With PBEsol, we obtain for the (001) surface of TiGe2O6 [C2] (11.6 Å film) a surface energy of 0.72 J/m2.
Calculations on the (010) surface of MgCd2ZnTe4 [Cm] (9.2 Å film) with PET-OMat-S (machine-learned potential) yield a surface energy of 0.21 J/m2.